{"formula": "reaction Rh(C2H4)2(acac)* → Rh(C2H4)2* + acac* on Rh(111) precovered with 11.4 Al per nm²", "case": "1.57 nm² cell, acac: acetylacetonate", "xc": "r2SCAN+rVV10//rev-vdW-DF2", "remark": "the same calculation in rev-vdW-DF2 missed its lab check on clean surfaces' barriers; the surface itself rearranges; it may split as it lands; the layer has a lower arrangement that the search missed; the search may have missed a lower arrangement of the layer; the slab's lower magnetic state isn't used", "Ea from the adsorbed reactant [eV]": 0.66}
{"formula": "the reaction Ru(cyclo[CH2CHCHCHCHCH])(CO)3* → Ru(CO)3* + cyclo[CH2CHCHCHCHCH]* on Ru(10-11)", "xc": "rev-vdW-DF2", "remark": "this method missed its lab check; an adsorbate's ring lies on the surface, and has nearly left its metal; the barrier may be too low, as DFT didn't follow the whole path; the barrier may be far too high, as the path may not begin at the reactant's lowest pose", "Ea from the adsorbed reactant [eV]": 0.52}
{"formula": "reaction Ni(acac)2* → Ni(acac)* + acac* on Ni/Si-terminated NiSi(111) precovered with 3.9 CH3 per nm²", "case": "1.54 nm² cell, acac: acetylacetonate", "xc": "optB88-vdW//rev-vdW-DF2", "remark": "the same calculation in rev-vdW-DF2 missed its lab check on clean surfaces' barriers; the path may rise further; a lower path may have been missed; only an estimate, as no saddle converged; DFT didn't follow the whole path", "Ea from the adsorbed reactant [eV]": 0.32}
{"formula": "*Mo(CH2CHCHCH2)3 → *Mo(CH2CHCHCH2)2(CH2CHCCH2) + *H on CO*-precovered Mo(110), 9.1 CO* nm⁻²", "case": "surface cell area 1.75 nm²", "xc": "r2SCAN+rVV10//rev-vdW-DF2", "remark": "the same calculation in rev-vdW-DF2 missed its lab check on clean surfaces' barriers; the program warned about an electronic state; includes a transfer of charge that depends on the cell, and is probably overstated", "Ea from the adsorbed reactant [eV]": 0.94}
{"formula": "the reaction Al(N(CH3)2)2(EtCp)* → Al(N(CH3)2)(EtCp)* + N(CH3)2* on Al/Ru-terminated RuAl(110)", "xc": "RPBE//rev-vdW-DF2", "remark": "an adsorbate's ring lies on the surface, and has nearly left its metal", "Ea from the adsorbed reactant [eV]": 1.24}
{"formula": "decomposition of surface-bound CO into carbon and O adatoms on Ir(100)", "xc": "RPBE//rev-vdW-DF2", "Ea from the adsorbed reactant [eV]": 2.48, "transition-state energy relative to the gas-phase reactant [eV]": 0.61}
{"formula": "dissociation of adsorbed CH3O into HCHO* and H* on Al-terminated ZrAl3(110) (D0₂₃ structure)", "xc": "r2SCAN+rVV10//rev-vdW-DF2", "remark": "the same calculation in rev-vdW-DF2 missed its lab check", "Ea from the adsorbed reactant [eV]": 2.09}